First-principles data

With r²SCAN, we obtain for Ag2Mg5Sb4 in I-4, no. 82 a ΔH_f of -0.36 eV per atom.